Crystal  Symmetry  Case  Functional  Remark  Result
erbium ferrite  Pnma, no. 62  at the r2SCAN+D4 geometry  HSE06 hybrid DFT  on the structure from r²SCAN+D4  ε∞ 4.96
caesium-I  -  -  vdW-DF2  -  total magnetic moment per atom 0.00 μB per atom
cubic CsPbCl3  Pm-3m  on the r2SCAN+rVV10 structure  evGW0  -  calculated band gap 3.98 eV
Nd3Ga3Ge2O10S3  P-62c  -  r²SCANh  -  average volume per atom 15.3 Å³ per atom